{"compound": "AsCoS", "space_group": "P213, no. 198", "method": "DFT (LDA)", "computed band gap E_g [eV]": 0.87, "measured": "AsCoS (cobaltite, Pca21): band gap 0.75 eV (298 K)"}
{"compound": "Mo3S10Ta2", "space_group": "Cm, no. 8", "system": "two-dimensional (2D) nanosheet, 2 layers", "method": "r2SCAN+SOC", "N(E) within ~0.2 eV of E_F [states/eV per atom]": 0.302}